Computed values

Task: estimate the r2SCAN+rVV10 result for LiIn$_{4}$Al$_{3}$As$_{6}$Te$_{2}$ (space group #115).
Answer: mass per unit volume 4.84 g/cc, formation energy ΔE$_{cp}$ relative to the most competing phases 22 meV per atom and cohesive energy of the solid 3.45 eV per atom

Q: What does r2SCAN give for Ta$_{4}$WGe$_{3}$ (space group #140)?
A: The mass per unit volume is 14.47 g/cc, the formation energy ΔE$_{cp}$ relative to the most competing phases is 20 meV per atom, the cohesive energy of the solid is 6.74 eV per atom and the total DOS at the Fermi energy is 0.48 per eV per atom.

Q: What does r2SCAN+rVV10 give for Li$_{3}$Ba$_{2}$AgTe$_{4}$ (space group #164)?
A: The mass per unit volume is 4.91 g/cc, the formation energy ΔE$_{cp}$ relative to the most competing phases is 20 meV per atom and the cohesive energy of the solid is 3.62 eV per atom.

Task: estimate the r2SCAN result for Zr$_{16}$Cd$_{5}$Ga$_{5}$N$_{8}$ (space group #187).
Answer: mass per unit volume 7.17 g/cc, formation energy ΔE$_{cp}$ relative to the most competing phases 54 meV per atom, cohesive energy of the solid 5.51 eV per atom and total DOS at the Fermi energy 0.32 per eV per atom

Q: What does r2SCAN give for SrHf$_{2}$(CN$_{2}$)$_{5}$ (space group #47)?
A: The mass per unit volume is 3.89 g/cc, the formation energy ΔE$_{cp}$ relative to the most competing phases is 67 meV per atom and the cohesive energy of the solid is 6.24 eV per atom.

Task: estimate the r2SCAN result for Ti$_{6}$GaC$_{5}$Sb (space group #11).
Answer: mass per unit volume 5.62 g/cc, formation energy ΔE$_{cp}$ relative to the most competing phases 13 meV per atom, cohesive energy of the solid 6.37 eV per atom and total DOS at the Fermi energy 0.20 per eV per atom

Q: What does r2SCAN give for V$_{4}$O$_{9}$ (space group #12)?
A: The mass per unit volume is 3.89 g/cc, the formation energy ΔE$_{cp}$ relative to the most competing phases is 12 meV per atom, the cohesive energy of the solid is 5.95 eV per atom and the total DOS at the Fermi energy is 0.28 per eV per atom.
As measured, V4O9 (orthorhombic, Pnma) has a density of 3.77 g/cm³ (X-ray density).

Task: estimate the r2SCAN result for ThIrAlH$_{2}$ (space group #194).
Answer: mass per unit volume 10.89 g/cc, cohesive energy of the solid 5.00 eV per atom and total DOS at the Fermi energy 0.492 per eV per atom

Q: What does r2SCAN+rVV10 give for Cs$_{3}$Sr$_{2}$Ta$_{3}$O$_{10}$ (space group #11)?
A: The mass per unit volume is 5.16 g/cc, the formation energy ΔE$_{cp}$ relative to the most competing phases is 2 meV per atom, the cohesive energy of the solid is 6.24 eV per atom and the total DOS at the Fermi energy is 0.15 per eV per atom.

Q: What does r2SCAN+rVV10 give for NdRuSi (space group P4/nmm)?
A: The mass per unit volume is 7.44 g/cc, the formation energy ΔE$_{cp}$ relative to the most competing phases is -29 meV per atom and the total DOS at the Fermi energy is 0.68 per eV per atom.

Task: estimate the r2SCAN+rVV10 result for RbBa$_{2}$YTe$_{4}$ (space group #65).
Answer: mass per unit volume 4.93 g/cc, formation energy ΔE$_{cp}$ relative to the most competing phases 26 meV per atom and cohesive energy of the solid 4.30 eV per atom

Q: What does r2SCAN give for RbK2PrV2O8 (space group C2/c)?
A: The mass per unit volume is 3.60 g/cc.

Task: estimate the HSE06 result for AuGaTe$_{2}$ (space group #26).
Answer: mass per unit volume 7.19 g/cc and formation energy ΔE$_{cp}$ relative to the most competing phases 31 meV per atom

Task: estimate the r2SCAN+rVV10 result for orthorhombic copper monotelluride.
Answer: mass per unit volume 6.99 g/cc, formation energy ΔE$_{cp}$ relative to the most competing phases -1 meV per atom, cohesive energy of the solid 3.39 eV per atom and total DOS at the Fermi energy 0.35 per eV per atom
When it is measured, the density is 7.09 g/cm³ (orthorhombic, 298 K) and the cohesive energy is 578 kJ/mol (heats of formation).

Task: estimate the r2SCAN+rVV10 result for BaTeCl (space group Cmce).
Answer: mass per unit volume 4.67 g/cc, formation energy ΔE$_{cp}$ relative to the most competing phases 13 meV per atom and cohesive energy of the solid 4.23 eV per atom

Q: What does PBEsol give for Na$_{2}$Ti$_{4}$O$_{9}$ (sodium tetratitanate) (space group #165)?
A: The mass per unit volume is 3.72 g/cc and the formation energy ΔE$_{cp}$ relative to the most competing phases is 16 meV per atom.

Q: What does r2SCAN give for La$_{5}$Si$_{3}$O$_{13}$ (space group #176)?
A: The mass per unit volume is 5.47 g/cc, the formation energy ΔE$_{cp}$ relative to the most competing phases is 49 meV per atom and the cohesive energy of the solid is 6.86 eV per atom.

Q: What does r2SCAN give for NaAgF$_{2}$ (space group #166)?
A: The mass per unit volume is 5.29 g/cc, the formation energy ΔE$_{cp}$ relative to the most competing phases is 9 meV per atom and the cohesive energy of the solid is 3.47 eV per atom.

Q: What does r2SCAN+rVV10 give for GeSb$_{6}$Te$_{4}$ (space group #166) (nonmagnetic calculation)?
A: The mass per unit volume is 6.44 g/cc, the cohesive energy of the solid is 2.86 eV per atom and the total DOS at the Fermi energy is 0.04 per eV per atom.

Task: estimate the r2SCAN result for Hf$_{2}$S$_{3}$ (space group #12).
Answer: mass per unit volume 7.61 g/cc, formation energy ΔE$_{cp}$ relative to the most competing phases 5 meV per atom, cohesive energy of the solid 6.08 eV per atom and total DOS at the Fermi energy 0.40 per eV per atom

Q: What does r2SCAN give for K$_{7}$La$_{5}$H$_{2}$O$_{10}$ (space group #166)?
A: The mass per unit volume is 4.12 g/cc, the formation energy ΔE$_{cp}$ relative to the most competing phases is 7 meV per atom and the cohesive energy of the solid is 4.87 eV per atom.

Q: What does r2SCAN give for CaHf$_{3}$N$_{5}$ (space group #63)?
A: The mass per unit volume is 9.31 g/cc, the formation energy ΔE$_{cp}$ relative to the most competing phases is 150 meV per atom, the cohesive energy of the solid is 6.65 eV per atom and the total DOS at the Fermi energy is 0.30 per eV per atom.

Q: What does r2SCAN give for Cu$_{27}$Pb$_{2}$Sn$_{24}$Sb$_{4}$ (space group #12)?
A: The mass per unit volume is 8.20 g/cc, the formation energy ΔE$_{cp}$ relative to the most competing phases is 37 meV per atom, the cohesive energy of the solid is 3.46 eV per atom and the total DOS at the Fermi energy is 0.35 per eV per atom.

Task: estimate the r2SCAN result for CsLuAu$_{2}$Sb$_{2}$ (space group #194).
Answer: mass per unit volume 8.71 g/cc, formation energy ΔE$_{cp}$ relative to the most competing phases -29 meV per atom, cohesive energy of the solid 3.57 eV per atom and total DOS at the Fermi energy 0.21 per eV per atom